We ran DFT-r2SCAN on the (11-23) surface of Y2Mn3Al in R-3m and found that its surface energy γ is 1.39 J m⁻².
We ran r²SCAN+rVV10 on Ni₄Ta₃Te₄W (001) in P2/m (NSP calculation) and found that its surface energy γ is 0.20 J m⁻².
When Co₁₆Si₈Ti₇W (311) in Fm3̄m is calculated with DFT-r2SCAN, the surface energy γ is 2.85 J m⁻².
We ran r²SCAN+rVV10 on BiCl₈Sb (010) in P2₁/c and found that its surface energy γ is 0.10 J m⁻².
We ran DFT-r2SCAN on the (112) surface of CoGa4Al in I4/mcm (no spin) and found that its surface energy γ is 1.08 J m⁻².
We ran DFT-PBEsol on the (10-14) surface of La2Be2GeSi in P63mc and found that its surface energy γ is 1.24 J m⁻².
When the (01-11) surface of Na7CaTi8Te16 in P-3m1 is calculated with DFT-r2SCAN, the surface energy γ is 0.38 J m⁻².
We ran DFT-r2SCAN on Au₂NbV₅ (201) in P4̄m2 and found that its surface energy γ is 2.26 J m⁻².
When AlCr₂Ru₃ (011̄1) in P3̄m1 is calculated with DFT-r2SCAN, the surface energy γ is 2.65 J m⁻².
We ran DFT-PBEsol on Co₄LaRu (100) in Cmmm and found that its surface energy γ is 2.00 J m⁻².
We ran DFT-r2SCAN on RuSiW (012) in Pnma and found that its surface energy γ is 2.50 J m⁻².
We ran DFT-r2SCAN on the (100) surface of Mn2VO5 in C2/c (remark: may be polar) and found that its surface energy γ is 0.93 J m⁻².
When Fe₃Si (110) in Pm3̄n is calculated with DFT-r2SCAN, the surface energy γ is 2.27 J m⁻².
We ran r²SCAN+rVV10 on AsF₅ (022̄1) in R32 and found that its surface energy γ is 0.10 J m⁻².
When CdCs₂I₆Sr (112̄) in P2₁/c is calculated with r²SCAN+rVV10, the surface energy γ is 0.28 J m⁻².
We ran r²SCAN+rVV10 on Br₂Cl₄OTc₂ (101) in C2/m and found that its surface energy γ is 0.18 J m⁻².